Computed values

HSE06+D3(BJ)//r2SCAN+rVV10 gives a 4-atom niobium nucleus on the surface of monolayer WSe$_2$ (no reaction with the surface) (remark: the same calculation in r2SCAN+rVV10 missed its lab check) an energy of the heaped or upright form less the flat-lying form of -0.31 eV.
PBEsol ΔSCF on r2SCAN+rVV10 geometries gives a surface Al atom (bonded to 4 N, and to Ga of the adsorbate; 1.0 Å below the adsorbate-free surface's top heavy atom) beside reacted GaMe3 (split into CH3Ga (on Al and N) and 2 × CH3 (on Al)) on bare AlN(10-10) surface (surface coverage 1.08 nm⁻²) (remark: its lab check passed, but had no case like this; other products may be lower) a core-level Al 2p3/2 binding-energy shift (relative to the substrate's own line) of 0.00 eV.
DFT-PBEsol predicts that Sc-site Si at the [001] symmetric tilt Σ5 (210) boundary in the L1₂ intermetallic Al$_3$Sc (solute coverage of one atom per 1.12 nm²) (remark: not checked against measurements) has a Rice-Wang change in the work of separation per solute atom (negative if embrittling) (solute left where the cleavage finds it) of -0.15 eV.
DFT-PBEsol predicts that (Ga, Ta) co-doped TiO$_2$ in the α-PbO$_2$ structure (3 Ga and 3 Ta on Ti sites per 8 f.u.) (single SQS, relaxed to zero stress) (remark: the same calculation in r2SCAN+rVV10 missed its lab check; these methods wrongly put other TiO2 phases below rutile; the α-PbO2-type cell's phonons weren't tested) has an energy relative to the rutile phase of -12.9 meV per formula unit.
LAK on r2SCAN geometries gives an O atom (bonded to 1 In and 2 Ga at 1.87 to 2.16 Å) in non-crystalline In-Ga oxide of metal composition In:Ga = 1:2 (sample 1, generated by quenching, no defect introduced) (remark: such values missed their lab check; a learned potential made the glass) a quadrupole coupling C_Q of ¹⁷O of 2.72 MHz.
r2SCAN+rVV10 predicts that a C atom (in C2H6Al; bonded to 3 H and Al) of reacted AlMe3 (split into C2H6Al (on Ge and Si) and CH3 (on Si)) on buckled-dimer Si$_{0.5}$Ge$_{0.5}$(100)p(2×2) surface without adsorbates (surface coverage 0.82 nm⁻²) (remark: one random arrangement of the alloy; other products may be lower) has a shortest bond length C-H of 1.09 Å, a longest bond length C-H of 1.10 Å, a bond length C-Al of 1.94 Å and a height above the adsorbate-free surface's top heavy atom of 1.6 Å.
r2SCAN + Boltzmann transport with a constant mean free path gives Li$_3$Pd intermetallic [Fm-3m] (r2SCAN lattice parameters and atomic positions) (remark: this method missed its lab check) an apparent carrier density from the size of the mean Hall coefficient at 295 K of 2.33 ×10²² cm⁻³ and a Hall mobility at 295 K per nm of mean free path of 2.05 cm²/(V s).
DFT-r2SCAN gives an O atom (bonded to 2 In, 1 Ga and 1 Zn at 1.84 to 2.23 Å) in amorphous mixed oxide of indium, gallium and zinc in the atomic proportions 3:1:1 (sample 4, generated by quenching, no defect introduced) (remark: such values missed their lab check; a learned potential made the glass) a quadrupole coupling C_Q of ¹⁷O of 2.63 MHz and a field-gradient asymmetry η of 0.78.
LAK on r2SCAN geometries gives an In atom (bonded to 5 O at 2.02 to 2.16 Å) in amorphous In$_2$O$_3$ (sample 3, generated by quenching, no defect introduced) (remark: such values missed their lab check, which had only other elements; a learned potential made the glass) a quadrupole coupling C_Q of ¹¹⁵In of -88 MHz.
PBE0-D3(BJ) gives the gas-phase reaction MgPh2 → MgPh + Ph (remark: not checked against measurements) a bond dissociation enthalpy at 298 K of 283.4 kJ/mol and a reaction entropy at 298 K and 1 bar of 168 J/(mol K).
ωB97M-V/C-PCM//B3LYP-D4 predicts that aqueous-phase scission of the silicon–oxygen bond in Si(OH)$_2$F-OSi(OH)$_3$ (a molecular model for SiO$_2$) by the OH⁻ ion (6 extra explicit H2O, [etchant] = 1 M, associative pathway) (remark: this method missed its lab check; the change with temperature is unreliable) has a log10 of the Eyring rate per bond in s⁻¹ (80 °C, 1 mol/L of etchant) of 6.1.
r2SCAN+rVV10 predicts that t-phase HfO$_2$ (space group P42/nmc) with 6.25 cation% Sn (σ = 0, single SQS configuration, Hf$_{30}$Sn$_2$O$_{64}$) has a density of 10.321 g/cm³ and an effective polar phonon frequency of 131 cm-1.
r2SCAN ΔSCF on r2SCAN+rVV10 geometries gives a surface O atom (bonded to O and 2 Al; 1.9 Å below the adsorbate-free surface's top heavy atom) beside reacted XeF2 (split into Xe (with no bond to the surface) and 2 × F (on Al)) on amorphous Al2O3 with 7.2 OH per nm² (coverage 0.90 per nm²) (remark: its lab check passed, but had no case like this; one small patch, and a learned potential made the glass; the surface is metastable, as it has a lower form; other products may be lower) an initial-state part of the O 1s shift (relative to the substrate's own line) of 2.58 eV.
DFT-r2SCAN gives an O atom (bonded to 2 In and 1 Zn; to 2 In, 1 Ga and 1 Zn without the defect; 2.72 Å from the defect) at an O vacancy (charge +2; the missing O was bonded to 1 In, 1 Ga and 1 Zn; nearest metals Ga at 2.1 Å, In at 2.4 Å, Zn at 2.4 Å, Zn at 2.8 Å and In at 3.2 Å) in amorphous InGaZnO$_4$ with a low mass density of 5.24 g cm⁻³ (remark: such values missed their lab check; a learned potential made the glass) a quadrupole coupling C_Q of ¹⁷O of 5.89 MHz and a field-gradient asymmetry η of 0.31.
r2SCAN+rVV10 predicts that the band of the Si-H stretch of SiH bonded to three Si (2 modes per cell) at the reacting site after the step Cl* + H* → HCl(g) (with one atom from each of two neighbouring top atoms that aren't dimerised (SiH-Cl and SiH-H); each site atom also has an outer H) on Si (001) (2×1 phase, H-capped elsewhere) (computational cell 2.4 nm² in area) (remark: the product may have lower forms) has a harmonic wavenumber of the band's lowest mode of 2150 cm-1, a harmonic wavenumber of the band's highest mode of 2156 cm-1, a harmonic wavenumber (as seen by a field normal to the surface) of 2156 cm-1 and a harmonic wavenumber (as seen by a field parallel to the surface) of 2150 cm-1.
RPBE//r2SCAN+rVV10 gives the reaction C5H13O2Si* → C3H7* + C2H6O2Si* at a full inhibitor layer of trimethoxy(propyl)silane (bound by Si(nPr)(OMe)3 → SiC5H13O2* + CH3O*; 1.3 per nm²) on bare C54-TiSi2(001) (1.57 nm² cell) (remark: r2SCAN+rVV10 missed its lab check on layers' densities and losses; other bonds change too; the products may lie far above their lowest places; the slab has a lower form) a reaction energy (to the adsorbed products) of 0.65 eV.